{"formula": "Pt3CuAl", "sg": "Cmcm", "xc": "r2SCAN", "enthalpy of formation [eV atom⁻¹]": -0.63}
{"formula": "ZnRhGd", "sg": "Pnma", "xc": "r2SCAN+rVV10", "calculated VBM–CBM gap [eV]": 0.00}